Calculated properties

## Au<sub>2</sub>In(100) surface (space group Cmc2<sub>1</sub>), 6.6 Å thick layer
DFT (PBEsol) results
remark: doubtful: the cells may differ in a second way, such as a distortion that only some of them made, so their differences needn't come from the stated change
γ<sub>surf</sub>: 0.97 J m⁻²